Relaxed structures from a DFT study of one impact of a neutral 50 eV Ar atom on a rearranged form of bare β-Si3N4(0001); on a line that passes 0.82 Å from N 0.5 Å below the top and 1.53 Å from Si 1.9 Å below the top

They can include metastable forms, forms that only their symmetry keeps from distorting, and reference structures, such as a clean host or a free molecule. Many lattices were held, and may come from another functional. Learned potentials proposed many of the starting structures, and made any amorphous part.

A slab after an impact (18 H, 60 N and 45 Si atoms), relaxed in r2SCAN with the first 60 atoms held:
123
Lattice="-6.5791 11.3953 0 -13.1581 0 0 0 0 21.5" pbc="T T F"
H -2.251 0.976 2
H -6.299 1.361 2
H -11.187 1.461 2
H -8.83 4.775 2
H -12.878 5.159 2
H -4.608 5.26 2
H -15.409 8.573 2
H -6.299 8.957 2
H -11.187 9.058 2
H -8.612 1.866 2.36
H -13.816 2.727 2.36
H -3.89 3.005 2.359
H -15.191 5.664 2.36
H -7.236 6.525 2.36
H -10.469 6.803 2.359
H -8.612 9.463 2.36
H -13.816 10.323 2.36
H -17.048 10.602 2.359
N -4.386 0 3.197
Si -2.672 0.212 3.197
Si -5.427 1.379 3.197
Si -11.638 2.207 3.197
N -13.362 2.392 3.197
N -8.549 2.426 3.197
N -4.406 2.779 3.197
N -10.965 3.798 3.197
Si -9.251 4.011 3.197
Si -12.006 5.177 3.197
Si -5.059 6.006 3.197
N -15.128 6.225 3.197
N -6.782 6.191 3.197
N -10.985 6.577 3.197
N -4.386 7.597 3.197
Si -15.83 7.809 3.197
Si -5.427 8.975 3.197
Si -11.638 9.804 3.197
N -13.362 9.989 3.197
N -8.549 10.023 3.197
N -17.564 10.375 3.197
N -8.772 0 4.649
N -2.173 1.02 4.649
N -11.188 1.372 4.649
N -6.376 1.406 4.649
Si -8.099 1.591 4.649
Si -14.31 2.42 4.649
Si -3.908 3.586 4.649
N -2.193 3.799 4.649
N -8.752 4.818 4.649
N -12.955 5.205 4.649
N -4.609 5.171 4.649
Si -14.678 5.389 4.649
Si -7.731 6.218 4.649
Si -10.487 7.384 4.649
N -8.772 7.597 4.649
N -15.331 8.617 4.649
N -11.188 8.969 4.649
N -6.376 9.003 4.649
Si -8.099 9.188 4.649
Si -14.31 10.017 4.649
Si -17.066 11.183 4.649
N -4.499 0.076 6.009
Si -2.811 0.265 5.995
N -10.958 3.65 6.003
Si -11.931 5.044 6.007
Si -5.016 6.069 6.035
N -10.89 6.467 6.048
N -17.46 7.587 6.002
Si -5.352 8.926 6.036
N -17.493 10.291 6.038
Si -5.518 1.439 6.137
N -13.412 2.32 6.14
N -4.481 2.845 6.118
Si -9.281 3.959 6.118
N -6.72 6.41 6.138
Si -15.777 7.756 6.12
Si -11.649 9.885 6.056
N -8.683 10.062 6.051
Si -11.669 2.084 6.178
N -8.492 2.401 6.158
N -15.068 6.169 6.154
N -13.38 9.951 6.151
N -2.577 1.267 7.315
N -12.847 4.91 7.398
N -4.429 5.265 7.427
Si -3.819 3.659 7.511
Si -9.967 6.491 7.543
N -10.861 9.303 7.514
Si -17.257 11.109 7.532
N -11.312 1.228 7.561
Si -14.374 2.289 7.577
N -9.296 4.906 7.633
Si -14.474 5.331 7.582
N -15.344 8.478 7.601
N -6.177 8.861 7.563
Si -9.086 9.298 7.553
Si -14.369 9.907 7.598
N -6.432 1.354 7.692
Si -7.021 7.217 7.749
N -8.703 7.653 7.737
Si -8.273 1.597 7.756
N -15.282 3.787 7.807
N -15.444 11.262 7.817
N -18.753 10.057 8.363
Si -11.863 8.442 8.516
Si -5.574 5.005 8.641
N -11.273 6.906 8.735
Si -6.902 11.099 8.698
N -8.472 10.361 8.79
Si -2.632 0.57 8.893
Si -5.285 1.734 8.911
N -4.983 3.412 8.932
Si -9.884 3.807 8.899
Si -12.286 5.475 8.934
N -13.349 9.072 8.898
N -0.871 1.285 9.048
N -8.826 2.555 8.992
N -14.046 6.224 9.042
N -6.591 6.187 9.024
Si -14.649 7.832 9.089
N -4.133 0.791 9.56
N -11.265 4.339 9.619
N -15.669 8.17 10.383
Si -16.898 8.51 11.302

A slab after an impact (18 H, 60 N and 45 Si atoms), relaxed in r2SCAN with the first 60 atoms held:
123
Lattice="-6.5791 11.3953 0 -13.1581 0 0 0 0 21.5" pbc="T T F"
H -2.251 0.976 2
H -6.299 1.361 2
H -11.187 1.461 2
H -8.83 4.775 2
H -12.878 5.159 2
H -4.608 5.26 2
H -15.409 8.573 2
H -6.299 8.957 2
H -11.187 9.058 2
H -8.612 1.866 2.36
H -13.816 2.727 2.36
H -3.89 3.005 2.359
H -15.191 5.664 2.36
H -7.236 6.525 2.36
H -10.469 6.803 2.359
H -8.612 9.463 2.36
H -13.816 10.323 2.36
H -17.048 10.602 2.359
N -4.386 0 3.197
Si -2.672 0.212 3.197
Si -5.427 1.379 3.197
Si -11.638 2.207 3.197
N -13.362 2.392 3.197
N -8.549 2.426 3.197
N -4.406 2.779 3.197
N -10.965 3.798 3.197
Si -9.251 4.011 3.197
Si -12.006 5.177 3.197
Si -5.059 6.006 3.197
N -15.128 6.225 3.197
N -6.782 6.191 3.197
N -10.985 6.577 3.197
N -4.386 7.597 3.197
Si -15.83 7.809 3.197
Si -5.427 8.975 3.197
Si -11.638 9.804 3.197
N -13.362 9.989 3.197
N -8.549 10.023 3.197
N -17.564 10.375 3.197
N -8.772 0 4.649
N -2.173 1.02 4.649
N -11.188 1.372 4.649
N -6.376 1.406 4.649
Si -8.099 1.591 4.649
Si -14.31 2.42 4.649
Si -3.908 3.586 4.649
N -2.193 3.799 4.649
N -8.752 4.818 4.649
N -12.955 5.205 4.649
N -4.609 5.171 4.649
Si -14.678 5.389 4.649
Si -7.731 6.218 4.649
Si -10.487 7.384 4.649
N -8.772 7.597 4.649
N -15.331 8.617 4.649
N -11.188 8.969 4.649
N -6.376 9.003 4.649
Si -8.099 9.188 4.649
Si -14.31 10.017 4.649
Si -17.066 11.183 4.649
N -4.489 0.094 6.009
Si -2.8 0.285 6.007
Si -11.936 5.03 6.022
Si -5.023 6.063 6.035
N -10.879 6.448 6.043
N -17.457 7.573 5.994
Si -5.355 8.9 6.031
N -8.685 10.076 6.018
N -17.462 10.244 6.004
Si -5.517 1.443 6.139
N -13.431 2.382 6.13
N -4.499 2.859 6.114
N -10.965 3.6 6.1
Si -9.277 3.963 6.133
N -15.061 6.19 6.143
N -6.722 6.414 6.138
Si -15.781 7.765 6.111
Si -11.617 9.897 6.064
N -13.362 9.967 6.144
Si -11.742 2.047 6.184
N -8.494 2.395 6.158
N -2.569 1.334 7.293
N -12.862 4.938 7.405
N -4.447 5.268 7.429
N -11.711 0.914 7.546
Si -3.83 3.669 7.506
Si -9.95 6.534 7.541
N -10.809 9.346 7.533
Si -14.401 2.388 7.573
N -9.279 4.937 7.635
Si -14.484 5.381 7.584
N -15.346 8.509 7.581
N -6.132 8.858 7.584
Si -8.985 9.367 7.567
Si -14.354 9.92 7.58
Si -17.246 10.927 7.552
N -6.423 1.351 7.716
N -8.678 7.691 7.744
Si -8.261 1.6 7.752
N -15.307 3.858 7.797
Si -7.002 7.227 7.765
N -15.467 11.274 7.79
Si -13.142 0.001 8.436
N -18.615 9.96 8.444
Si -11.837 8.496 8.52
N -8.224 10.49 8.649
Si -5.571 4.996 8.654
N -11.269 6.946 8.721
Si -2.475 0.607 8.873
Si -5.209 1.702 8.912
N -8.975 2.515 8.934
N -4.972 3.398 8.932
Si -9.912 3.858 8.886
Si -12.299 5.531 8.93
N -13.345 9.107 8.885
N -13.974 1.438 9.007
N -6.592 6.177 9.035
N -14.046 6.278 9.038
Si -14.669 7.88 9.094
N -4.022 0.781 9.518
N -11.283 4.387 9.614
N -15.74 8.233 10.331
Si -17.142 8.674 10.92
